Calculated properties

| Crystal | Space group | System | Method | Result |
|---|---|---|---|---|
| K5Th4Ir12Si12 | Cmmm, No. 65 | (010) surface plane | r²SCAN+rVV10 | workfunction 2.10 eV |
| La3AgO6 | P2/m, No. 10 | - | HSE06 hybrid DFT | theoretical Eg 2.46 eV |
| tantalum disulfide | P6_3mc, No. 186 | (0001) surface plane | r²SCAN+rVV10 | surface energy per unit area 0.19 J/m^2 |
| KBa7In4Nb4O24 | P-43m, No. 215 | (100) surface plane | r2SCAN meta-GGA | surface energy per unit area 1.05 J/m^2 |
| BaHgTe | P4/nmm | - | r²SCAN+rVV10 | net spin moment 0.00 Bohr magnetons per atom |
| InAlO3 | C2/m, No. 12 | (100) surface plane | the study of adsorption in HSE06+D4 (starting from r²SCAN's structures) | E_ads(F) from HSE06+D4 2.52 eV |
| SrCaMgGeSiO7 | P2_1, No. 4 | - | HSE06 hybrid DFT | theoretical smallest valence-to-conduction band separation at the same k-point 6.08 eV |
| Cu5Al25TeS39 | P1 | - | HSE06 hybrid DFT | theoretical smallest valence-to-conduction band separation at the same k-point 2.75 eV; theoretical band gap in the presence of spin-orbit coupling 2.70 eV |
| K2ReO4 | I4/mmm, No. 139 | - | r²SCAN, harmonic | lowest zone-centre optical mode frequency calculated with r2SCAN (negative if imaginary) -121 cm-1; r2SCAN maximum zone-center phonon frequency without the nonanalytic correction 774 cm-1; lowest phonon frequency at cell-doubling wave vectors from r2SCAN (negative values denote imaginary modes) -111 cm-1; max. imag. phonon freq. (r2SCAN, listed as negative, 0 if none) -121 cm-1; highest phonon frequency calculated with r2SCAN 802 cm-1 |
| Na4CuCl5 | C2/m, No. 12 | - | r2SCAN meta-GGA | self-trapping energy of the hole polaron 1.30 eV; hole polaron level above the VBM 2.37 eV |
| La7AcZr6N14 | R-3, No. 148 | - | r2SCAN meta-GGA | D_calc 7.52 g cm⁻³; E_hull (compound itself excluded from the hull) 47 meV/atom; E_coh per atom 6.38 eV per atom; D(EF) 0.26 per eV per atom |
| CeMgSc4Nb6O24 | P-1, No. 2 | - | r2SCAN meta-GGA | average volume per atom 11.8 Å3/atom |